{"formula": "AgP3O8", "sg": "No. 12", "case": "Cu-on-Ag substitution (CuAg), 1 in 4", "xc": "vdW-DF3-opt2", "remark": "doubtful: it includes the strain energy of another functional's geometry", "substitutional energy [eV]": 0.18}
{"formula": "PdHgRh2O6", "sg": "No. 65", "case": "F-on-O substitution (FO) (2-fold site), 1 in 18", "xc": "rMS-RPBEl", "remark": "doubtful: it includes the strain energy of another functional's geometry", "substitutional energy [eV]": -1.36}
{"formula": "YbCd", "sg": "Pm-3m", "case": "Pb substituting for Cd, 1 in 16", "xc": "MACE-MPA-0 (machine-learned potential)", "substitutional energy [eV]": -0.48}
{"formula": "Ca2Ru2O7", "sg": "No. 74", "case": "Co-on-Ru substitution (CoRu) (site 1 of 2), 1 in 8", "xc": "BEEF-vdW", "remark": "doubtful: it includes the strain energy of another functional's geometry", "substitutional energy [eV]": 1.36}
{"formula": "Ba5Ga5Sn", "sg": "No. 187", "case": "Si-on-Ga substitution (SiGa) (3-fold site), 1 in 20", "xc": "HSE06 hybrid DFT", "remark": "doubtful: it includes the strain energy of another functional's geometry", "substitutional energy [eV]": 0.31}
{"formula": "LaAt3", "case": "Br-on-At substitution (BrAt) (2-fold site) in a sheet, 1 in 24", "xc": "DFT-LDA", "remark": "doubtful: it includes the strain energy of another functional's geometry", "substitutional energy [eV]": -1.14}
{"formula": "Ca4PdO6", "sg": "R-3c", "case": "K substituting for Ca (6-fold site), 1 in 16", "xc": "DFT (PBEsol)", "substitutional energy [eV]": 4.99}
{"formula": "ordered ZnS₀.₇₅Se₀.₂₅", "sg": "Pmc2₁, no. 26", "case": "B-for-Zn substitution (site 2 of 4), site fraction 1/16", "xc": "vdW-DF2", "remark": "doubtful: it includes the strain energy of another functional's geometry", "substitutional energy [eV]": 3.68}